Computed values

Task: estimate the r²SCAN result for trigonal Am2 Ba3 Ca1 O9 [P-3m1, trigonal].
Answer: volume 16.3 Å³/atom

Task: estimate the HSE result for rhombohedral Cl6 Li2 Na1 Y1 [R3, rhombohedral].
Answer: calculated least direct gap 6.69 eV and calculated band gap with spin-orbit coupling 6.58 eV

Task: estimate the r2SCAN+rVV10 result for Ca(N3)2·2H2O [P21/c].
Answer: shear modulus 20.5 GPa, Young's modulus 53.4 GPa, Poisson ratio 0.30, density 2.08 g/cm³, hydrostatic bulk modulus 40.9 GPa and universal anisotropy index 1.2

Task: estimate the r²SCAN result for tetragonal Bi1 Mg3 Pt12 [P4/mmm, tetragonal].
Answer: nearest neighbours (Mg–Pt) 2.76 Å, nearest neighbours (Pt–Pt) 2.76 Å and nearest neighbours (Pt–Bi) 2.80 Å